Cr1 Ra1 S2 (space group P4/nmm)
functional: r²SCAN+rVV10
Fermi-level DOS projected onto Ra 6d orbitals (per eV per Ra atom): 0.010
Fermi-level DOS projected onto Cr 3d orbitals (per eV per Cr atom): 0.25
Fermi-level DOS projected onto S 3p orbitals (per eV per S atom): 0.041

TiAuGaAl (space group Pmmm)
functional: DFT (r2SCAN)
Fermi-level DOS projected onto Ti 3d orbitals (per eV per Ti atom): 1.27
Fermi-level DOS projected onto Au 5d orbitals (per eV per Au atom): 0.18
Fermi-level DOS projected onto Ga 4s orbitals (per eV per Ga atom): 0.032
Fermi-level DOS projected onto Ga 4p orbitals (per eV per Ga atom): 0.16
Fermi-level DOS projected onto Al 3p orbitals (per eV per Al atom): 0.16

C$_{22}$H$_{12}$Br$_{4}$FeO$_{2}$S$_{16}$ (space group P1)
functional: r²SCAN+rVV10
Fermi-level DOS projected onto Fe 3d orbitals (per eV per Fe atom): 2.96
Fermi-level DOS projected onto H 1s orbitals (per eV per H atom): 0.001
Fermi-level DOS projected onto C 2p orbitals (per eV per C atom): 0.048
Fermi-level DOS projected onto O 2p orbitals (per eV per O atom): 0.008
Fermi-level DOS projected onto S 3p orbitals (per eV per S atom): 0.12
Fermi-level DOS projected onto Br 4p orbitals (per eV per Br atom): 0.13

Cu5 Pt5 Sr2 (space group Pmmm)
functional: DFT (r2SCAN)
Fermi-level DOS projected onto Sr 4d orbitals (per eV per Sr atom): 0.11
Fermi-level DOS projected onto Pt 5d orbitals (per eV per Pt atom): 0.41
Fermi-level DOS projected onto Cu 3d orbitals (per eV per Cu atom): 0.13

Ca1 Ga4 Y1 (space group I-4m2)
functional: DFT (r2SCAN)
Fermi-level DOS projected onto Ca 3d orbitals (per eV per Ca atom): 0.41
Fermi-level DOS projected onto Y 4d orbitals (per eV per Y atom): 0.93
Fermi-level DOS projected onto Ga 4s orbitals (per eV per Ga atom): 0.017
Fermi-level DOS projected onto Ga 4p orbitals (per eV per Ga atom): 0.34

Ca2 Pt5 Si2 (space group P4/mmm)
functional: DFT (r2SCAN)
Fermi-level DOS projected onto Ca 3d orbitals (per eV per Ca atom): 0.14
Fermi-level DOS projected onto Pt 5d orbitals (per eV per Pt atom): 0.27
Fermi-level DOS projected onto Si 3p orbitals (per eV per Si atom): 0.36

zirconium disilicide (ZrSi$_{2}$) (space group Cmmm)
functional: DFT (r2SCAN)
Fermi-level DOS projected onto Zr 4d orbitals (per eV per Zr atom): 0.48
Fermi-level DOS projected onto Si 3p orbitals (per eV per Si atom): 0.13

Ir1 Mn1 Se4 (space group P2/m)
functional: r²SCAN+rVV10
Fermi-level DOS projected onto Mn 3d orbitals (per eV per Mn atom): 0.18
Fermi-level DOS projected onto Ir 5d orbitals (per eV per Ir atom): 0.64
Fermi-level DOS projected onto Se 4p orbitals (per eV per Se atom): 0.36

Ba8 Pd1 Zn2 (space group C2/m)
functional: DFT (r2SCAN)
Fermi-level DOS projected onto Ba 5d orbitals (per eV per Ba atom): 0.90
Fermi-level DOS projected onto Pd 4d orbitals (per eV per Pd atom): 0.10
Fermi-level DOS projected onto Zn 3d orbitals (per eV per Zn atom): 0.004

Co12 Lu2 P7 (space group P-6)
functional: DFT (r2SCAN)
Fermi-level DOS projected onto Lu 5d orbitals (per eV per Lu atom): 0.30
Fermi-level DOS projected onto Lu 4f orbitals (per eV per Lu atom): 0.003
Fermi-level DOS projected onto Co 3d orbitals (per eV per Co atom): 0.48
Fermi-level DOS projected onto P 3p orbitals (per eV per P atom): 0.14

Ag1 Ga2 Mg4 (space group Cmmm)
functional: DFT (r2SCAN)
Fermi-level DOS projected onto Ag 4d orbitals (per eV per Ag atom): 0.055
Fermi-level DOS projected onto Ga 4s orbitals (per eV per Ga atom): 0.079
Fermi-level DOS projected onto Ga 4p orbitals (per eV per Ga atom): 0.57

Zr4C3N (space group Pm-3m)
functional: DFT (r2SCAN)
Fermi-level DOS projected onto Zr 4d orbitals (per eV per Zr atom): 0.22
Fermi-level DOS projected onto C 2p orbitals (per eV per C atom): 0.16
Fermi-level DOS projected onto N 2p orbitals (per eV per N atom): 0.083

Ti3TaFe2 (space group P4/mmm)
functional: DFT (r2SCAN)
Fermi-level DOS projected onto Ti 3d orbitals (per eV per Ti atom): 0.62
Fermi-level DOS projected onto Ta 5d orbitals (per eV per Ta atom): 0.64
Fermi-level DOS projected onto Fe 3d orbitals (per eV per Fe atom): 0.43

Cu2 Ta1 Zn3 (space group P4/mmm)
functional: DFT (r2SCAN)
Fermi-level DOS projected onto Ta 5d orbitals (per eV per Ta atom): 0.78
Fermi-level DOS projected onto Cu 3d orbitals (per eV per Cu atom): 0.077
Fermi-level DOS projected onto Zn 3d orbitals (per eV per Zn atom): 0.012

Ag2 Se3 Sn1 (space group Imm2)
functional: r²SCAN+rVV10
Fermi-level DOS projected onto Ag 4d orbitals (per eV per Ag atom): 0.022
Fermi-level DOS projected onto Sn 5s orbitals (per eV per Sn atom): 0.002
Fermi-level DOS projected onto Sn 5p orbitals (per eV per Sn atom): 0.003
Fermi-level DOS projected onto Se 4p orbitals (per eV per Se atom): 0.042

In1 Pd5 Sc2 (space group Pbam)
functional: DFT (r2SCAN)
Fermi-level DOS projected onto Sc 3d orbitals (per eV per Sc atom): 0.51
Fermi-level DOS projected onto Pd 4d orbitals (per eV per Pd atom): 0.34
Fermi-level DOS projected onto In 5s orbitals (per eV per In atom): 0.18
Fermi-level DOS projected onto In 5p orbitals (per eV per In atom): 0.75